DFT results

The (001) face of cubic BaNiSn [P2_13, #198] (10.3 Å slab) was studied in r2SCAN meta-GGA, where its average nearest-neighbor distance equals 2.624 angstrom, its z_max − z_min of the slab's atomic positions equals 8.600 angstrom and its closest atom–atom distance equals 2.419 angstrom.

Within r2SCAN+D3(BJ), a 2D form of orthorhombic LiZnCl3 [Cmc2_1, #36] (layer count 1) is found to have an average nearest-neighbor distance of 2.290 angstrom, an out-of-plane distance between the outermost atoms of 7.537 angstrom, an a-axis lattice constant of 3.653 angstrom and a b-axis length of 6.097 angstrom.

The (100) face of tetragonal Ta4N5 [I4/m, #87] (10.2 Å slab) was studied in r2SCAN meta-GGA, where its average nearest-neighbor distance equals 2.046 angstrom, its z_max − z_min of the slab's atomic positions equals 9.654 angstrom and its closest atom–atom distance equals 1.931 angstrom.

Within r2SCAN meta-GGA, the (001) face of orthorhombic Hf2Au8Zn [Immm, #71] (12.7 Å slab) is found to have an average nearest-neighbor distance of 2.702 angstrom, a z_max − z_min of the slab's atomic positions of 10.84 angstrom and a closest atom–atom distance of 2.616 angstrom.

Within r2SCAN meta-GGA, the (100) surface of La4In2O [I4/mmm] (4.9 Å film) is found to have an average nearest-neighbor distance of 2.825 angstrom, a z_max − z_min of the slab's atomic positions of 2.991 angstrom and a closest atom–atom distance of 2.329 angstrom.

Within r2SCAN meta-GGA, the (0001) face of hexagonal Ru4Rh3 [P6_3/m, #176] (6.4 Å slab) is found to have an average nearest-neighbor distance of 2.588 angstrom, a z_max − z_min of the slab's atomic positions of 4.289 angstrom and a closest atom–atom distance of 2.572 angstrom.

The (010) surface of GaAlSSe2 [Cc] (23.0 Å film) was studied in HSE06 hybrid DFT, where its average nearest-neighbor distance equals 2.282 angstrom, its z_max − z_min of the slab's atomic positions equals 21.73 angstrom and its closest atom–atom distance equals 2.187 angstrom.

Within r2SCAN meta-GGA, the (11-20) face of rhombohedral SrCu2Sn [R-3m, #166] (6.7 Å slab) is found to have an average nearest-neighbor distance of 2.679 angstrom, a z_max − z_min of the slab's atomic positions of 4.675 angstrom and a closest atom–atom distance of 2.545 angstrom.

The (11-20) face of rhombohedral IrCo2Pt [R-3m, #166] (4.0 Å slab) was studied in r2SCAN meta-GGA, where its average nearest-neighbor distance equals 2.451 angstrom, its z_max − z_min of the slab's atomic positions equals 2.596 angstrom and its closest atom–atom distance equals 2.287 angstrom.

The (110) face of cubic HfPdAgIn [F-43m, #216] (9.3 Å slab) was studied in r2SCAN meta-GGA, where its average nearest-neighbor distance equals 2.763 angstrom, its z_max − z_min of the slab's atomic positions equals 7.913 angstrom and its closest atom–atom distance equals 2.685 angstrom.

Within r2SCAN meta-GGA, the (11-20) face of hexagonal TaRuGe [P-6m2, #187] (8.5 Å slab) is found to have an average nearest-neighbor distance of 2.557 angstrom, a z_max − z_min of the slab's atomic positions of 6.804 angstrom and a closest atom–atom distance of 2.396 angstrom.

The (100) face of tetragonal Y3Fe2B2N3 [I4/mmm, #139] (3.4 Å slab) was studied in DFT (PBEsol), where its average nearest-neighbor distance equals 1.859 angstrom, its z_max − z_min of the slab's atomic positions equals 2.305 angstrom and its closest atom–atom distance equals 1.401 angstrom.

Within HSE06 hybrid DFT, the (101) face of scheelite lutetium lithium fluoride (9.2 Å slab) is found to have an average nearest-neighbor distance of 1.952 angstrom, a z_max − z_min of the slab's atomic positions of 8.832 angstrom and a closest atom–atom distance of 1.816 angstrom.

Within r2SCAN meta-GGA, the (0001) face of rhombohedral Ta2Mo3 [R-3m, #166] (18.5 Å slab) is found to have an average nearest-neighbor distance of 2.692 angstrom, a z_max − z_min of the slab's atomic positions of 17.26 angstrom and a closest atom–atom distance of 2.537 angstrom.

Within HSE06 hybrid DFT, the (100) face of stannite Ag2CdGeSe4 [I-42m, #121] (14.7 Å slab) is found to have an average nearest-neighbor distance of 2.449 angstrom, a z_max − z_min of the slab's atomic positions of 14.99 angstrom and a closest atom–atom distance of 2.308 angstrom.

The (110) face of tetragonal ordered Mg0.2Cd0.8O [I4/mmm, #139] (9.3 Å slab) was studied in HSE06 hybrid DFT, where its average nearest-neighbor distance equals 2.229 angstrom, its z_max − z_min of the slab's atomic positions equals 7.096 angstrom and its closest atom–atom distance equals 2.069 angstrom.